DFT results

According to an optimally tuned hybrid (PBE-based), Ca4 O5 Sr1 (space group C2/m, no. 12) has an optimally tuned αSR of 28.0 % and a mean-square spread of the Wannier orbital chosen for optimal tuning of 1.25 Å².
According to r²SCAN, Ag1 Pd1 Th4 (space group I422, no. 97) has a magnetic moment of 0.00 μB/atom.
According to r²SCAN, RuIr2Si2 (space group P-3m1) has a formation energy of -0.59 eV atom⁻¹.
At the r²SCAN level, As1 Ce1 Pd5 (space group P4/mmm, no. 123) shows a largest site-resolved magnetic moment of 0.56 μB, a magnetic polarization J of 0.00 T, an absolute DOS spin polarization at EF of 0.00 % and a lowest energy among non-FM spin configurations, referenced to FM of -6 meV per magnetic atom.
According to HSE, B2 C2 Mg1 (space group Ibam, no. 72) (non-spin-polarized) has a formation energy of -0.04 eV atom⁻¹.
According to HSE06 with spin-orbit coupling, Cu2ZnSnSe2S2 (space group Pmn21) has a minimum direct gap minus fundamental gap from HSE06 with spin-orbit coupling of 0.00 eV and a HSE06 band gap reduction due to spin-orbit coupling of 0.01 eV.
At the r²SCAN level, Co3 Re7 (space group P21, no. 4) shows a formation energy of 0.05 eV atom⁻¹.
At the r²SCAN level, a (12-31)-oriented S1 Se3 Ti3 surface (space group P63/m, no. 176) shows an E_vac − EF of 4.60 eV.
According to DD-r²SCANH with spin-orbit coupling, O5 Pd1 Se2 (space group C2/c, no. 15) has a DD-r²SCANH Eg(min. direct) − Eg(fundamental) of 0.00 eV.
According to r²SCAN, La27CrIr17 (space group P1) has a theoretical density of 9.67 g/cm^3, an E_hull (compound itself excluded from the hull) of 43 meV/atom, a crystal binding energy relative to isolated atoms of 5.80 eV atom⁻¹ and a D(EF) of 0.76 per eV per atom.
At the r²SCAN level, Ca2 Pd3 (space group Cmce, no. 64) shows a bulk elastic modulus of 76 GPa.
According to r²SCANh, Bi15 Ga1 O48 Sc16 (space group R3, no. 146) has a theoretical band-gap energy (incl. SOC) of 3.75 eV, a theoretical density of 7.26 g/cm^3 and an E_hull (compound itself excluded from the hull) of 59 meV/atom.
According to r²SCAN, B3 Mn8 Si2 (space group Pmmn, no. 59) has a bulk elastic modulus of 153 GPa.
At the HSE level, Ba1 Br3 Cu1 (space group P21/c, no. 14) shows a theoretical energy gap of 4.13 eV.
At the a search for hops corrected in HSE06 (with a learned potential, which alone relaxed some or all structures) level, Hf2TiO6 (space group C2/m) (remark: here with no correction for the supercell's size) shows a HSE06 diffusion barrier for interstitial copper along the most favourable path of 0.7 eV.
According to r²SCAN, a (211)-oriented β-iron disilicide surface (non-spin-polarized) has a surface formation energy of 2.19 J/m^2.
At the PET-OMat, by heating in classical dynamics level, Ca4Mn2O7 (space group Cmce) (temperature: 1600) shows a first structural phase transition temperature (change in average-structure symmetry, MD with a universal MLIP) of 1150 K.
According to r²SCAN, the (102) surface of Ni2AuAl (space group P4/mmm) (no spin) has a surface formation energy of 1.65 J/m^2.
According to r²SCAN, a (211)-oriented C12A7 surface (space group I-4, no. 82) has a surface formation energy of 1.16 J/m^2.
At the r²SCAN+rVV10 level, CaMnSe2 (space group R-3m) shows a largest site-resolved magnetic moment of 4.47 μB, a magnetic polarization J of 0.00 T and a lowest energy among non-FM spin configurations, referenced to FM of -6 meV per magnetic atom.
According to HSEsol, SrMg15Te8S8 (space group C2) has a cell volume per atom of 27.7 A^3/atom.
At the r²SCAN level, a (0001)-oriented As1 Cu1 Ge1 S1 surface (space group R3m, no. 160) (remark: on the Cu side of (0001), next to Cu) shows a ΔE‡_diss(CH4*, r²SCAN) of 2.23 eV, an energy barrier for dissociating gaseous CH4 on the surface (r²SCAN) of 2.156 eV, a final-state energy for CH4 dissociation onto adjacent sites (r2SCAN) of 2.15 eV and a r2SCAN TS energy for CH4 dissociation relative to the gas-phase molecule and clean surface of 2.16 eV.
According to r²SCAN+rVV10, Ag2 Hg1 Sn1 Te4 (space group I-42m, no. 121) has a bulk elastic modulus of 44 GPa.
According to r²SCAN, Al3 Ir1 Zr2 (space group P63/mmc, no. 194) has a formation energy of -0.84 eV atom⁻¹.